Computed values

1. SiMe3(NHSiMe3) adsorbed on bare Rh(111), intact molecule, surface coverage 1.01 nm^-2: r²SCAN+rVV10 (remark: at best metastable, as a reacted form is lower in r2SCAN+rVV10) slab deformation energy 0.03 eV, distortion energy of the adsorbate, E_dist,ads 0.16 eV, adsorbate-surface interaction energy relative to the deformed fragments -1.29 eV, nonlocal dispersion contribution to the adsorption energy -0.78 eV
2. gas-phase reaction Hf(nPr)4 → Hf(nPr)3 + nPr: ωB97M-V//PBE0-D3(BJ) (remark: not checked against measurements) ΔH_diss(298 K) of the bond 328.1 kJ mol⁻¹, ΔG (298 K, 1 bar) 267 kJ mol⁻¹, ΔG (500 K, 1 bar) 225 kJ mol⁻¹, ΔG (700 K, 1 bar) 182 kJ mol⁻¹